monoclinic Co3IrRu2Ta2 (space group C2/m)
functional: PBEsol
minimum distance from Ru to its nearest neighbors: 2.635 angstrom
distance from ruthenium to the furthest atom in its first coordination sphere: 2.663 angstrom

Ta5NbRu6 (space group C2/m)
functional: r2SCAN
minimum distance from Ru to its nearest neighbors: 2.656 angstrom
distance from ruthenium to the furthest atom in its first coordination sphere: 3.221 angstrom

monoclinic Co2Rh3Ru (space group C2/m)
functional: PBEsol
minimum distance from Ru to its nearest neighbors: 2.575 angstrom
distance from ruthenium to the furthest atom in its first coordination sphere: 2.631 angstrom

Ru2Al9 (space group P21/c)
functional: PBE
minimum distance from Ru to its nearest neighbors: 2.473 angstrom
distance from ruthenium to the furthest atom in its first coordination sphere: 2.593 angstrom

monoclinic Ni2RuSi8Ti (space group P2/m)
functional: r2SCAN
minimum distance from Ru to its nearest neighbors: 2.481 angstrom
distance from ruthenium to the furthest atom in its first coordination sphere: 2.670 angstrom